Computed values

Task: estimate the mBEEF result for FePt4Ni4 (I4/mmm).
Answer: near-Fermi-level density of states (DOS, window half-width ≈ 0.2 eV) 0.600 states/eV per atom, electron spin polarization in an energy window around EF -45.36 % and largest atomic spin magnetic moment 3.336 Bohr magnetons

Task: estimate the hybrid DFT (HSE06) result for LaCuAuGe2 (I-4m2).
Answer: near-Fermi-level density of states (DOS, window half-width ≈ 0.2 eV) 0.216 states/eV per atom

Task: estimate the DFT (r2SCAN) result for the (100) surface plane of CaRuRhC2 (I-4m2) (11.1 Å slab).
Answer: near-Fermi-level density of states (DOS, window half-width ≈ 0.2 eV) 0.307 states/eV per atom

Q: What does HSE12 give for the (100) surface plane of Ti6CN2O3 (C2/m) (6.4 Å slab)?
A: The near-Fermi-level density of states (DOS, window half-width ≈ 0.2 eV) is 0.296 states/eV per atom.

Q: What does hybrid DFT (HSE06) give for the (001) surface plane of Sc2ZnN (Cmcm) (13.3 Å slab)?
A: The near-Fermi-level density of states (DOS, window half-width ≈ 0.2 eV) is 0.475 states/eV per atom.

Task: estimate the r2SCAN+SOC result for the (100) surface of YOs2Si2 (I4/mmm) (4.1 Å film).
Answer: near-Fermi-level density of states (DOS, window half-width ≈ 0.2 eV) 0.859 states/eV per atom

Q: What does DFT (r2SCAN) give for the (10-11) surface plane of LaV6Sn6 (P6/mmm) (12.7 Å slab)?
A: The near-Fermi-level density of states (DOS, window half-width ≈ 0.2 eV) is 0.611 states/eV per atom.

Task: estimate the rev-vdW-DF2 result for the (11-20) surface plane of SrZn2In (R3m) (8.8 Å slab) (remark: doubtful).
Answer: near-Fermi-level density of states (DOS, window half-width ≈ 0.2 eV) 0.606 states/eV per atom

Task: estimate the hybrid DFT (HSE06) result for the (010) surface plane of VMo2 (Cmcm) (13.0 Å slab).
Answer: near-Fermi-level density of states (DOS, window half-width ≈ 0.2 eV) 0.545 states/eV per atom

Task: estimate the rev-vdW-DF2 result for the (010) surface plane of HfNiP (Pnma) (3.7 Å slab).
Answer: near-Fermi-level density of states (DOS, window half-width ≈ 0.2 eV) 0.743 states/eV per atom

Q: What does r2SCAN+rVV10 give for the (100) surface plane of Ti2In5 (P4/mbm) (14.9 Å slab)?
A: The near-Fermi-level density of states (DOS, window half-width ≈ 0.2 eV) is 0.815 states/eV per atom.

Task: estimate the hybrid DFT (HSE06) result for the (100) surface of CoCuAl (P21/m) (15.4 Å film).
Answer: near-Fermi-level density of states (DOS, window half-width ≈ 0.2 eV) 0.274 states/eV per atom, electron spin polarization in an energy window around EF -11.55 % and largest atomic spin magnetic moment 1.956 Bohr magnetons

Task: estimate the TASK result for a (001) surface slab of Ca8Mg2Rh (~13 Å thick, indexed on the ordered crystal's axes).
Answer: near-Fermi-level density of states (DOS, window half-width ≈ 0.2 eV) 0.798 states/eV per atom

Task: estimate the DFT (PBEsol) result for the (110) surface of MgScRhZn (F-43m) (9.0 Å film).
Answer: near-Fermi-level density of states (DOS, window half-width ≈ 0.2 eV) 0.713 states/eV per atom

Q: What does DFT (PBEsol) give for IrCo8 (I4/mmm)?
A: The near-Fermi-level density of states (DOS, window half-width ≈ 0.2 eV) is 1.281 states/eV per atom, the electron spin polarization in an energy window around EF is -46.95 %, the Voigt–Reuss–Hill shear modulus is 121.2 GPa, the Young's modulus (Voigt–Reuss–Hill average) is 311.1 GPa, the second-order elastic constant C11 is 435.2 GPa and the second-order elastic constant C12 is 91.68 GPa.

Q: What does DFT (r2SCAN) give for a (101) film of CaCu4Zn4 (about 11 Å thick (on the ordered crystal's own axes), with Au for the outermost Cu)?
A: The near-Fermi-level density of states (DOS, window half-width ≈ 0.2 eV) is 0.410 states/eV per atom.